| Compound | Space group | Functional | Real part of the dielectric function at 633 nm | Dielectric loss factor ε″ at 633 nm wavelength |
|---|---|---|---|---|
| Y4MgAg2Au | R-3m, #166 | r²SCAN | -2.4 | 11 |